Calculated properties

| crystal | system | functional | remark | result |
|---|---|---|---|---|
| 4H-silicon carbide | C_i-Ti_Si complex, 4H polytype, charge -2, on the Si site with 4 C at 1.88 to 1.89 Å and the C site with 4 Si at 1.88 to 1.90 Å, atom: Ti with 5 C at 1.96 to 2.07 Å, part of the defect | PBEsol ΔSCF on r²SCAN geometries | such values missed their lab check, which had only other elements | Ti 2p XPS chemical shift vs. Ti on the Si site (q = 0) -1.86 eV |
| monoclinic HfO2(010) sandwiched between TiN(001) electrodes with an excess of 7.5 O atoms/nm² | Ti atom (bonded to 5 N at 2.08 to 2.17 Å and 1 O at 2.09 Å; bonded to the added O; 4.4 Å into the electrode from the electrode's other outer plane) at interstitial O (2.4 Å into the electrode from the electrode's outer plane) in a stack | r²SCAN ΔSCF | atoms' shifts narrowly missed their lab check; one small model of the interface; includes a wider rearrangement of the stack | Ti 2p core-level shift relative to the same atom in the defect-free structure 0.12 eV |
| monoclinic ZrO2(010) between TiN(001) electrodes with 5.5 more O per nm² | Ti atom (bonded to 1 O at 1.98 Å and 5 N at 2.03 to 2.18 Å; 2.9 Å from the defect's centre; in the electrode's outer plane) at N on O's site (0.7 Å outside the electrode's outer plane) in a stack | r²SCAN ΔSCF | atoms' shifts narrowly missed their lab check; one small model of the interface; includes a wider rearrangement of the stack; atoms move off their sites | Ti 2p core-level shift relative to the same atom in the defect-free structure -0.56 eV |
| gallium nitride | Ti_i, charge +4, atom: Ti with 6 N at 1.82 to 2.68 Å and 6 Ga at 2.52 to 2.72 Å, part of the defect | PBEsol ΔSCF on r²SCAN geometries | such values missed their lab check, which had only other elements; less sure, as charge may have moved towards the hole | Ti 2p XPS chemical shift vs. Ti on the Ga site (q = +1) 1.32 eV |
| orthorhombic Hf0.5Zr0.5O2 sandwiched between two TiN(111) electrodes with 5.6 extra O/nm² | Ti atom (bonded to 5 N at 2.04 to 2.15 Å and 1 O at 2.23 Å; bonded to the added O; 2.3 Å into the electrode from the electrode's outer plane that the polarization points towards) at O on N's site (3.5 Å into the electrode from the electrode's outer plane that the polarization points towards) in a stack | r²SCAN ΔSCF | atoms' shifts narrowly missed their lab check; one small model of the interface; the oxide has a head-to-head domain wall | Ti 2p core-level shift relative to the same atom in the defect-free structure -0.07 eV |
| rutile titanium dioxide | Mo_Ti, charge +2, atom: Ti with 6 O at 1.87 to 2.12 Å, 3.6 Å from the defect | r²SCAN ΔSCF | such values missed their lab check, which had only other elements | change in titanium 2p binding energy from its perfect-crystal value -0.07 eV; initial-state Ti 2p binding-energy shift with respect to the pristine crystal -0.11 eV; ΔEB(Ti 2p) due to final-state effects (vs. the pristine host) 0.04 eV |